1. Ruddlesden-Popper barium orthostannate: r²SCAN maximum zone-centre vibrational frequency of the computational cell 712.8 1/cm
2. gamma-sodium aluminate: r²SCAN calculated electronic band gap 4.4 eV
3. As4CuTa2 (P-4m2, No. 115), on the lattice of Zr2CuAs4: LAK density of states within about 0.2 eV of the Fermi energy 0.358 states/eV per atom
4. Al4Ge2Sc3 (P-62m, No. 189), on the lattice of Y3Al4Ge2: AM05 density of states within about 0.2 eV of the Fermi energy 0.585 states/eV per atom